Calculated properties

AsTe2 (C2); r2SCAN+rVV10; net spin moment 0.00 μ_B/atom